First-principles data

When the (100) surface of CsBi2F7 [Cmmm] (10.9 Å film) is calculated with hybrid DFT (HSE06), the valence band maximum below the vacuum level is 7.28 eV.

When a (100)-oriented Zr$_3$SiN surface [Cmcm] (5.1 Å thin film) is calculated with hybrid DFT (HSE06) (remark: doubtful: it includes the strain energy of another functional's geometry), the E$_{surf}$ is 2.39 J m-2.

We ran HSE12s on a (010)-oriented SnPb$_4$Se$_4$Te surface [Cm] (6.5 Å thin film) and found that its valence band maximum below the vacuum level is 4.75 eV.

We ran DFT-PBEsol on GaAl$_3$Au$_2$Cu$_2$Ta$_{16}$ [I422] and found that its E$_f$ is -0.08 eV per atom.